DFT results

Task: estimate the DFT-r2SCAN result for In2SeS in Pmn21 (-1.6% biaxial strain in the (001) plane).
Answer: conduction-band effective mass 0.29 m_0